An H atom (of a hydroxyl; nearest O at 0.970 and 2.62 Å; its O has In at 2.18 Å (which has 5 O), In at 2.20 Å (6 O)) at interstitial H (charge +1; as a hydroxyl; nearest metals In at 2.6 Å, In at 2.6 Å, Ga at 2.8 Å, Zn at 3.4 Å and In at 3.5 Å) in amorphous InGaZnO4 of low density (4.75 g/cm³) was studied in LAK on r2SCAN geometries (remark: such values missed their lab check, which had only other elements; a learned potential made the glass), where its quadrupole coupling C_Q of ²H equals 0.293 MHz and its field-gradient asymmetry η equals 0.03.